hydroxylated (-111) face of monoclinic-phase HfO2 with singly coordinated OH at 2.3 nm⁻² and bridging OH at 2.3 nm⁻², band of the Hf-O stretch of O bonded to Hf and Mo (mixed with the antisymmetric Hf-O stretch of O bonded to three Hf and Mo; Mo-O stretch of O bonded to three Hf and Mo; one mode per cell) at the reacting site before the step O-MoO2Cl* + H2O → O-MoO2(OH)* + HCl (earlier: MoO2Cl2 binds at O-H and loses Cl as HCl), 1.3 nm² cell; rev-vdW-DF2 (remark: such values missed their lab check in r2SCAN+rVV10; less sure, as it couples to atoms that were held); harmonic frequency ω 491 1/cm
α-cristobalite SiO2(101) slab bearing 4.9 single silanols (≡Si-OH) per square nanometer of surface, band of the bend of OH bonded to Si (the 2nd highest in wavenumber of 3 such; one mode per cell) at the reacting site after the step O-H* + Si(nPr)(OMe)3 → O-Si(OMe)3* + C3H8, 1.6 nm² cell; rev-vdW-DF2 (remark: such values missed their lab check in r2SCAN+rVV10; the product may have lower forms); harmonic frequency ω 1004 1/cm
clean Ir(111) surface, band of the rock of CH3 bonded to N (the 2nd highest in wavenumber of 3 such; one mode per cell) at the reacting site after the step SiMe3* → SiMe2* + Me* (earlier: SiMe3(NMe2) dissociates at its bond to NMe2), 1.0 nm² cell; r2SCAN+rVV10 (remark: such values missed their lab check in r2SCAN+rVV10; the product may have lower forms); harmonic frequency ω 1125 1/cm; ω_harm (D in place of H) 921 1/cm
otherwise hydrogen-terminated Si(111) surface, band of the Si-H stretch of SiH bonded to three Si (one mode per cell) beside the reacting site before the step SiH2Cl2(g) → SiH2Cl* + Cl* (at two neighbouring top atoms (bare Si and bare Si)), 1.2 nm² cell; r2SCAN+rVV10; harmonic frequency ω 2147 1/cm; 0→1 transition wavenumber (Morse oscillator estimate) 2068 1/cm; ω_harm (D in place of H) 1544 1/cm
Ge(100)-(2×1), with one H on each dimer atom, band of the Ge-H stretch of GeH bonded to three Ge (one mode per cell) at the reacting site before the step Ge-H* + Hf(NEtMe)4 → Ge-NEtMe* + HfH(NEtMe)3, 1.3 nm² cell; rev-vdW-DF2; harmonic frequency ω 1965 1/cm
3C-SiC (F-43m), P on Si's site next to a vacancy of Si, 3C polytype, charge -1, Cs symmetry, local vibrational mode: the 2nd highest of 3, mostly of atoms other than the defect's P, in a phonon gap; r2SCAN (remark: its lab check passed, but had no case like this); harmonic frequency ω 722 1/cm
bare Mo(110), band of the skeletal bend at N bonded to two C and two Mo (mixed with the rock of CH3 bonded to N; symmetric Mo-N stretch of N bonded to two C and two Mo; one mode per cell) at the reacting site before the step NMe2* + H* → HNMe2 (earlier: HNMe2 dissociates at a bond to H), 1.1 nm² cell; r2SCAN+rVV10 (remark: such values missed their lab check in r2SCAN+rVV10); harmonic frequency ω 515 1/cm; ω_harm (D in place of H) 440 1/cm
hexagonal GeO2, P_Ge-V_O associate, charge -1, C1 symmetry, local vibrational mode: the highest of 7, mainly a stretch of O-P; r2SCAN (remark: its lab check passed, but had no case like this); harmonic frequency ω 1220 1/cm; harmonic wavenumber after ¹⁶O → ¹⁸O isotopic substitution of one oxygen atom 1.48 Å from the defect's phosphorus 1183 1/cm
monoclinic ZrO2 (P21/c, #14), C_O-N_O associate, charge +3, at a 3-fold site of O, C1 symmetry, local vibrational mode: the only one, mainly a stretch of N-C; HSE06 at r2SCAN's lattice (remark: its lab check passed, but had no case like this); harmonic frequency ω 2151 1/cm
clean Rh(111) surface, band of the antisymmetric C-H stretch of CH3 bonded to two Rh (one mode per cell) at the reacting site after the step AlMe3 → AlMe2* + Me*, 1.0 nm² cell; r2SCAN+rVV10 (remark: such values missed their lab check in r2SCAN+rVV10; the product may have lower forms); harmonic frequency ω 3059 1/cm; 0→1 transition wavenumber (Morse oscillator estimate) 2923 1/cm; ω_harm (D in place of H) 2267 1/cm
molybdenite (MoS2) (P63/mmc, #194), F_S-O_S associate, 2H polytype, at the measured lattice, charge +1, C3v symmetry, local vibrational mode: the highest of 3, shared by the defect's F and O; HSE06; harmonic frequency ω 582 1/cm
amorphous InGaZnO4 with 6.9 OH/nm², band of the Ga-O stretch of OH bonded to Ga (one mode per cell) at the reacting site after the step O-H* + O-ZnEt* → (O)2Zn* + C2H6 (earlier: ZnEt2 binds at O-H and loses Et as C2H6), 1.2 nm² cell; PBEsol (remark: such values missed their lab check in r2SCAN+rVV10; one small patch, and a learned potential made the glass; the product may have lower forms); harmonic frequency ω 589 1/cm
MgO, B_Mg-Ga_Mg associate, charge 0, Cs symmetry, local vibrational mode: the highest of 3, an asymmetric O-B-O stretch; PBEsol at r2SCAN's lattice (remark: its lab check passed, but had no case like this); harmonic frequency ω 1260 1/cm
wurtzite AlN (P63mc), interstitial H next to interstitial N, charge +1, C1 symmetry, local vibrational mode: the highest of 4, mainly a stretch of N-H; RPBE at r2SCAN's lattice; harmonic frequency ω 3075 1/cm
ordered Hf0.5Zr0.5O2 (Pc, #7), Si_Hf-W_Hf associate, polar orthorhombic phase, Hf and Zr in alternate (001) planes, charge +2, C1 symmetry, local vibrational mode: the 3rd highest of 3 found about its light atoms; RPBE at r2SCAN's lattice (remark: its lab check passed, but had no case like this; may lie within the host's longitudinal optical band); vibrational wavenumber in the harmonic approximation using a cell with 96 sites and a single k point 806 1/cm
adsorbate-free hexagonal La2O3(0001), band of the La-O stretch of O bonded to Hf and two La (mixed with the Hf-Cl stretch of Cl bonded to Hf; one mode per cell) at the reacting site after the step HfCl4 → HfCl3* + Cl*, 1.2 nm² cell; r2SCAN+rVV10 (remark: such values missed their lab check in r2SCAN+rVV10; other bonds also changed, which the equation doesn't show; the product may have lower forms; less sure, as it couples to atoms that were held); harmonic frequency ω 335 1/cm
β-Si3N4(0001) with 6.0 NH2 and 6.0 NH per nm², band of the antisymmetric Si-N stretch of NH bonded to two Si (one mode per cell) at the reacting site after the step N-H* + MoCl5 → N-MoCl4* + HCl, 1.5 nm² cell; r2SCAN+rVV10 (remark: such values missed their lab check in r2SCAN+rVV10; other bonds also changed, which the equation doesn't show; the product may have lower forms; less sure, as it couples to atoms that were held); harmonic frequency ω 937 1/cm
GaAs, B_Ga-Mg_Ga associate, charge -1, Cs symmetry, local vibrational mode: the 3rd highest of 6; RPBE at r2SCAN's lattice; vibrational wavenumber in the harmonic approximation using a cell with 64 sites and a single k point 488 1/cm
ZnO, Li_Zn-Si_Zn associate, charge +1, Cs symmetry, local vibrational mode: the highest of 8 found about its light atoms, mainly a stretch of O-Si; PBEsol at r2SCAN's lattice (remark: its lab check passed, but had no case like this; further local modes may be missing); harmonic frequency ω 845 1/cm
α-Al2O3, C_O-Cu_i associate, charge 0, C1 symmetry, local vibrational mode: the highest of 2; r2SCAN (remark: its lab check passed, but had no case like this); harmonic frequency ω 967 1/cm; harmonic frequency with ¹³C substituted for ¹²C at the defect C atom 938 1/cm
clean Al(111) surface, band of the symmetric Al-O stretch of O bonded to three Al (mixed with the motion of the slab's own bonds; one mode per cell) at the reacting site after the step MoO2Cl2 → MoOCl2* + O*, 1.1 nm² cell; r2SCAN+rVV10 (remark: such values missed their lab check in r2SCAN+rVV10; the product may have lower forms); harmonic frequency ω 495 1/cm
Ru(0001), with a quarter layer of O in hcp hollows (2×2), band of the antisymmetric Ti-N stretch of N bonded to two C and Ti (mixed with the rock of CH3 bonded to N; one mode per cell) at the reacting site after the step Ti(NMe2)4 → Ti(NMe2)3* + NMe2*, 1.0 nm² cell; PBEsol (remark: such values missed their lab check in r2SCAN+rVV10; the product may have lower forms); harmonic frequency ω 546 1/cm
GaN, Al_Ga-Si_Ga associate, charge +1, Cs symmetry, local vibrational mode: the 2nd highest of 9 found about its light atoms, mainly a stretch of N-Si; r2SCAN (remark: further local modes may be missing; may lie within the host's longitudinal optical band); harmonic frequency ω 776 1/cm; ω_harm (defect ²⁸Si → ³⁰Si) 771 1/cm; harmonic LVM frequency for ¹⁵N instead of ¹⁴N at one nitrogen located 1.78 Å from the defect silicon 763 1/cm